Simulation summary

According to r2SCAN, YInP<sub>2</sub>O<sub>8</sub> (I-4m2) has a high-frequency relative permittivity of 3.21, an ε<sub>ionic</sub> of 6.06, a refractive index of 1.79, a Δn of 0.090, a reflectance in the transparent region below the gap of 0.080 and an electronic polarisability of 14.0 Å³ per formula unit.
At the HSE06 level, K3MnH5 (I4/mcm) shows a high-frequency relative permittivity of 2.84, a refractive index of 1.69, a Δn of 0.011, a reflectance in the transparent region below the gap of 0.065 and an electronic polarisability of 15.0 Å³ per formula unit.
At the r2SCAN level, Sc<sub>2</sub>BaS<sub>4</sub> (Pnma) shows a high-frequency relative permittivity of 6.47, an ε<sub>ionic</sub> of 10.3, a refractive index of 2.54, a Δn of 0.112, a reflectance in the transparent region below the gap of 0.190 and an electronic polarisability of 24.7 Å³ per formula unit.
At the r2SCAN level, V<sub>2</sub>ScAgO<sub>7</sub> (C2) shows a high-frequency relative permittivity of 4.59, an ε<sub>ionic</sub> of 9.65, a refractive index of 2.14, a Δn of 0.128, a reflectance in the transparent region below the gap of 0.132 and an electronic polarisability of 19.5 Å³ per formula unit.
At the r2SCAN level, Tb<sub>2</sub>SrO<sub>4</sub> (Pnma) shows a high-frequency relative permittivity of 3.94, an ε<sub>ionic</sub> of 16.2, a refractive index of 1.98, a Δn of 0.052, a reflectance in the transparent region below the gap of 0.109 and an electronic polarisability of 12.2 Å³ per formula unit.
According to HSE06, GaSiAsSe (P3m1) has a high-frequency relative permittivity of 7.94, a refractive index of 2.82, a Δn of 0.499, a reflectance in the transparent region below the gap of 0.227 and an electronic polarisability of 15.9 Å³ per formula unit.
According to r2SCAN+rVV10 and HSE06, Cs3Fe2S4 (Pnma) has a high-frequency relative permittivity of 4.83, an ε<sub>ionic</sub> of 4.31, a refractive index of 2.20, a Δn of 0.665, a reflectance in the transparent region below the gap of 0.140 and an electronic polarisability of 35.6 Å³ per formula unit.
At the r2SCAN level, RhTbSr<sub>3</sub>O<sub>6</sub> (R-3c) shows a high-frequency relative permittivity of 4.46, an ε<sub>ionic</sub> of 9.02, a refractive index of 2.11, a Δn of 0.195, a reflectance in the transparent region below the gap of 0.128 and an electronic polarisability of 20.1 Å³ per formula unit.
According to HSE06, Ti<sub>7</sub>O<sub>13</sub> (P-1) has a high-frequency relative permittivity of 6.43, a refractive index of 2.54, a Δn of 0.508, a reflectance in the transparent region below the gap of 0.189 and an electronic polarisability of 32.8 Å³ per formula unit.
According to r2SCAN and r2SCAN+rVV10, Au<sub>3</sub>Rb<sub>3</sub>Sb<sub>2</sub> (R-3m) has a high-frequency relative permittivity of 8.05, an ε<sub>ionic</sub> of 5.49, a refractive index of 2.84, a Δn of 0.275, a reflectance in the transparent region below the gap of 0.229 and an electronic polarisability of 43.2 Å³ per formula unit.
According to r2SCAN, Cs2B12H12 (Fm-3) has a high-frequency relative permittivity of 2.44, an ε<sub>ionic</sub> of 1.31, a refractive index of 1.56, a Δn of 0.000, a reflectance in the transparent region below the gap of 0.048 and an electronic polarisability of 27.7 Å³ per formula unit.
At the HSE06 level, Ba3IrO6 (C2/m) shows a high-frequency relative permittivity of 4.78, a refractive index of 2.19, a Δn of 0.058, a reflectance in the transparent region below the gap of 0.138 and an electronic polarisability of 22.4 Å³ per formula unit.